| crystal | symmetry | case | theory | remark | ΔHf [eV atom⁻¹] |
|---|---|---|---|---|---|
| LuNiAs | P63/mmc | - | OFR2 | - | -1.0 |
| orthorhombic CsAlS₂ | Ama2 | - | rev-vdW-DF2 | - | -1.5 |
| tetragonal CuMgZnAlS₄ | I4̄ | - | DFT-LDA | - | -1.1 |
| ZnAl4Si | I41/amd | - | LAK | doubtful: it includes the strain energy of another functional's geometry | 0.2 |
| hexagonal Pd₆GeSi₂ | P6̄ | - | vdW-DF-C09 | - | -0.7 |
| cubic Ba₂AuSb | Fm3̄m | - | rSCAN | doubtful: it includes the strain energy of another functional's geometry | -1.1 |
| rhombohedral LiCuAl₂O₄ | R3̄m | 1 + 1 superlattice | GGA-PBEsol | - | -2.4 |
| AlSiP | R3m | - | GGA-PBEsol | - | -0.3 |
| LaInGe | P3m1 | - | PET-OMAD-S (machine-learned potential) | - | -0.6 |
| LiBaAs | P-6m2 | - | GGA-PBEsol | - | -1.0 |
| orthorhombic ZrV₂C | Cmcm | - | mBEEF | doubtful: it includes the strain energy of another functional's geometry | -0.3 |
| triclinic ordered Cs₀.₅Rb₀.₅SbS₀.₅Te₁.₅ | P1 | - | r2SCAN+D3(BJ)-ATM | doubtful: it includes the strain energy of another functional's geometry | -0.7 |